DFT results

- gaseous IrOF4⁺, singlet, cation of: tetrafluorooxoiridium: ωB97X-D3(BJ) ZPE correction 0.381 eV, lowest vibrational frequency in the harmonic approximation 109 cm^-1, largest harmonic wavenumber 1200 cm^-1
- O(2×1)/Mo(110) with threefold-hollow adsorption at θ_O = 0.5, surface Mo atom (bonded to O, H and 10 Mo; 1.2 Å below the adsorbate-free surface's top heavy atom; one of 2 alike) beside reacted SiH3(NiPr2) (split into C6H16NSi (on O) and H (on Mo)), at a coverage of 0.89/nm²: r2SCAN on r2SCAN+rVV10 geometries (remark: other products may be lower) Q$_{Bader}$ of Mo (ground state) 0.46 e, Bader atomic charge q(Mo) in the core-hole final state, hole charge counted 0.02 e
- clean AlN(10-10), gain peak (mostly the scissor of NH2 bonded to Al and N) in the infrared difference spectrum (after less before, reacting groups only, field normal to the surface, 20 cm-1 line width) of the step N2H4(g) → N2H3* + H* (at two bonded surface atoms (bare Al and bare N)), cell covering 1.2 square nanometres: r2SCAN+rVV10 (remark: not checked against measurements; the product may have lower forms) increase in infrared intensity per cell (equivalent single line of the same height) 12 km/mol
- wurtzite InN, substitutional gallium on the indium site, neutral, defect concentration 1 × 10²⁰ cm⁻³: PBEsol (partly with r2SCAN force constants) + T-matrix and Boltzmann transport (remark: the same calculation in r2SCAN missed its lab check; the host's gap nearly or wholly closes in this functional) ⟨τ$_{ph}$-def⁻¹⟩ at 0.5 THz (mass difference only) 0.0033 ns⁻¹, ⟨τ$_{ph}$-def⁻¹⟩ at 1 THz (mass difference only) 0.052 ns⁻¹, ⟨τ$_{ph}$-def⁻¹⟩ at 1.5 THz (mass difference only) 0.27 ns⁻¹, ⟨τ$_{ph}$-def⁻¹⟩ at 2 THz (mass difference only) 0.91 ns⁻¹, ⟨τ$_{ph}$-def⁻¹⟩ at 3 THz (mass difference only) 9.4 ns⁻¹, ⟨τ$_{ph}$-def⁻¹⟩ at 4 THz (mass difference only) 22 ns⁻¹
- low-density amorphous InGaZnO$_{4}$ (5.53 g/cm³), In atom (with a share of the trapped electrons; neighbours O at 2.20, 2.24, 2.26 and 2.34 Å; nearest metal Zn at 2.70 Å; 3.88 Å from the defect) at interstitial H (charge -1; as a hydroxyl; nearest metals In at 2.5 Å, In at 2.7 Å, Ga at 2.9 Å, In at 3.0 Å and Ga at 3.0 Å): HSE06 on r2SCAN geometries (remark: such values missed their lab check, which had only other elements; a learned potential made the glass; it may ionize in a larger cell; metals trap two of the electrons, and in HSE06 such forms are almost never as stable as charge +1) quadrupole coupling constant C_Q of ¹¹⁵In -204 MHz, electric-field-gradient (EFG) asymmetry η 0.46
- gaseous BCl2(OSiMe3), name: dichloro(trimethylsiloxy)borane: binary-encounter-Bethe (BEB) theory on Hartree-Fock orbitals with an ωB97M-V threshold (remark: not checked against measurements) total EI cross section (12 eV) 0.281 Å², total EI cross section (15 eV) 1.78 Å², total EI cross section (20 eV) 6.36 Å², total EI cross section (30 eV) 13.1 Å², total EI cross section (50 eV) 18.8 Å², total EI cross section (70 eV) 20.1 Å²
- gaseous ReBr⁻, sextet, anion of: rhenium monobromide: ωB97X-D3(BJ) Hirshfeld charge on Re -0.51 e, Hirshfeld charge on Br -0.49 e, Hirshfeld spin population ρ$_{spin}$(Re) 4.82, Hirshfeld spin population ρ$_{spin}$(Br) 0.18
- elementary step cyclo[CH$_{2}$CH$_{2}$CH$_{2}$CHCH]* → cyclo[CH$_{2}$CH$_{2}$CHCHCH]* + H* on the Al/Co-terminated CoAl(110) surface: RPBE//rev-vdW-DF2 (remark: not checked against measurements) surface reaction energy ΔE, each adsorbate in its own cell -0.04 eV
- single gas-phase pair of neutral Fe and Ru atoms, energetically most favorable electronic state identified: scalar-relativistic r2SCAN HOMO level at 2 Å separation -4.24 eV
- Fe (Im-3m), N migration by the interstitial mechanism, ferromagnetic: RPBE (remark: this method missed its lab check on diffusivities) migration barrier for 3D diffusion without ZPE correction 0.77 eV, E$_{m}$ (3D diffusion, with ZPE) 0.76 eV
- the gas-phase dissociative ionization e⁻ + MeN=CH2 → CH2NCH2 + H⁺ + 2 e⁻, parent molecule: N-methylmethanimine: B2GP-PLYP-D3(BJ)//ωB97X-D3(BJ) (remark: this method's mean absolute error is over its lab check's limit) thermochemical threshold E$_{th}$(0 K) 17.28 eV
- gaseous cyclo[C(CH(CH3)2)CH2CH2CH(CH3)CH2CH]: PBE0-D3(BJ) nearest-neighbor C-H distance 1.090 Å, max. C-H bond length 1.10 Å, nearest-neighbor C-C distance 1.330 Å, maximum C-C bond length 1.53 Å